GLLB-SC predicts that MgZnHg2S4 (space group I-42m) has a directionally averaged hole effective mass (harmonic mean) of 0.386 m0.
DFT-LDA gives FrRbNa2OBr2 (space group I4mm) (remark: doubtful) a directionally averaged hole effective mass (harmonic mean) of 1.291 m0.
GGA-PBEsol predicts that B2Al3P2As3 (space group R3m) has a directionally averaged hole effective mass (harmonic mean) of 0.285 m0, a G_VRH of 52.90 GPa, an isotropic Young's modulus in the Voigt–Reuss–Hill (VRH) scheme of 133.1 GPa, a C11 of 159.3 GPa and a C12 of 48.71 GPa.
GGA-PBEsol gives KNaAu2Se2 (space group Amm2) a directionally averaged hole effective mass (harmonic mean) of 0.692 m0.
r²SCAN predicts that MgZn5S2Se2Te2 (space group C2) has a directionally averaged hole effective mass (harmonic mean) of 0.330 m0, a max. Γ phonon freq. (computed cell) of 328.4 1/cm and a Mg3SSeTe–Zn3SSeTe mixing energy (Imm2 endmembers as reference) of -7.867 meV per atom.
r²SCAN predicts that Al4NPAs2 (space group P-4m2) has a directionally averaged hole effective mass (harmonic mean) of 0.328 m0.
r²SCAN gives KYF4 (space group P4/mmm) (remark: doubtful) a directionally averaged hole effective mass (harmonic mean) of 2.484 m0.
mBEEF gives CaLi2S2 (space group P-3m1) a directionally averaged hole effective mass (harmonic mean) of 0.713 m0.
AK13 gives InAl4P5 (space group Imm2) a directionally averaged hole effective mass (harmonic mean) of 0.585 m0.
DFT-LDA gives Pb4Sn2SeSTe4 (space group Cm) (remark: doubtful: the gap is so narrow that the bands may be inverted) a directionally averaged hole effective mass (harmonic mean) of 0.073 m0.
GGA-PBEsol predicts that NaInSeTe (space group R3m) (remark: doubtful) has a directionally averaged hole effective mass (harmonic mean) of 0.509 m0.
GGA-PBEsol gives Cs4H3F (space group I4/mmm) a directionally averaged hole effective mass (harmonic mean) of 0.595 m0, a G_VRH of 8.29 GPa, an isotropic Young's modulus in the Voigt–Reuss–Hill (VRH) scheme of 20.39 GPa, a C11 of 30.16 GPa and a C12 of 3.71 GPa.
rVV10 gives InBi2AsTa4O16 (space group P1) (remark: doubtful) a directionally averaged hole effective mass (harmonic mean) of 3.764 m0.
r²SCAN predicts that CsKRb2Na4Te4 (space group I4mm) (remark: doubtful) has a directionally averaged hole effective mass (harmonic mean) of 1.122 m0.
r²SCAN predicts that Zn2SnGePAs3 (space group P1) has a directionally averaged hole effective mass (harmonic mean) of 0.122 m0, a max. Γ phonon freq. (computed cell) of 344.1 1/cm and a Zn2Ge2PAs3–Zn2Sn2PAs3 mixing energy (C2 endmembers as reference) of 6.418 meV per atom.
r2SCAN+D3(BJ) predicts that Si3H12GaN (space group R3m) (remark: doubtful) has a directionally averaged hole effective mass (harmonic mean) of 2.526 m0.
GGA-PBEsol predicts that Al5P3As2 (space group C2) has a directionally averaged hole effective mass (harmonic mean) of 0.304 m0, a G_VRH of 43.17 GPa, an isotropic Young's modulus in the Voigt–Reuss–Hill (VRH) scheme of 109.9 GPa, a ν (Hill average) of 0.273 and a Vickers hardness predicted by an empirical model of 6.518 GPa.
r²SCAN gives LiTaPtCd (space group F-43m) a directionally averaged hole effective mass (harmonic mean) of 0.391 m0.
HLE17 gives YSc2In3TeS5 (space group Cm) (remark: doubtful) a directionally averaged hole effective mass (harmonic mean) of 0.721 m0.
GGA-PBEsol gives BaPb2SrO4 (space group P4/mmm) (remark: doubtful: the gap is so narrow that the bands may be inverted) a directionally averaged hole effective mass (harmonic mean) of 0.108 m0.
r2SCAN+D3(BJ) predicts that CaCdVO4 (space group Cm) (remark: doubtful) has a directionally averaged hole effective mass (harmonic mean) of 2.679 m0.
optB88-vdW gives RbAgPbF6 (space group P312) (remark: doubtful: it relaxed to a cell whose proportions differ from the given one's by over 8%) a directionally averaged hole effective mass (harmonic mean) of 8.088 m0.
PBEsol+D3(BJ) predicts that Cs2BaZn2Se3S (space group Cm) (remark: doubtful) has a directionally averaged hole effective mass (harmonic mean) of 0.727 m0.
GGA-PBEsol predicts that Mg2ZnCd2S2Te3 (space group Cm) has a directionally averaged hole effective mass (harmonic mean) of 0.490 m0, a G_VRH of 16.00 GPa, an isotropic Young's modulus in the Voigt–Reuss–Hill (VRH) scheme of 42.98 GPa, a max. Γ phonon freq. (computed cell) of 337.7 1/cm, a Mg2Cd3S2Te3–Mg2Zn3S2Te3 mixing energy (Imm2 endmembers as reference) of 5.678 meV per atom and a ν (Hill average) of 0.343.
PBEsol+D3 predicts that CaZnOSe (space group P6_3mc) has a directionally averaged hole effective mass (harmonic mean) of 0.372 m0, a G_VRH of 32.39 GPa, an isotropic Young's modulus in the Voigt–Reuss–Hill (VRH) scheme of 84.70 GPa, a C11 of 127.9 GPa and a C12 of 61.86 GPa.
GGA-PBEsol predicts that SrCdS2O8 (space group P-3m1) (remark: doubtful) has a directionally averaged hole effective mass (harmonic mean) of 2.549 m0.
MS2 predicts that tetragonal LiInO2 has a directionally averaged hole effective mass (harmonic mean) of 0.889 m0.
TASK gives Rb2PdCl3Br (space group Amm2) (remark: doubtful) a directionally averaged hole effective mass (harmonic mean) of 6.038 m0.
DFT-LDA gives LuScSe2O6F2 (space group Pm) (remark: doubtful) a directionally averaged hole effective mass (harmonic mean) of 2.078 m0.
GGA-PBEsol gives SrMgPO4F (space group C2/c) (remark: doubtful) a directionally averaged hole effective mass (harmonic mean) of 2.667 m0.
TASK predicts that TlMgAlI2Br4 (space group C2) (remark: doubtful) has a directionally averaged hole effective mass (harmonic mean) of 2.120 m0.
HSE gives Cd2HgZnSe4 (space group I-4) a directionally averaged hole effective mass (harmonic mean) of 0.229 m0 and a Hg3ZnSe4–Cd3ZnSe4 mixing energy (I-42m endmembers as reference) of 0.784 meV per atom.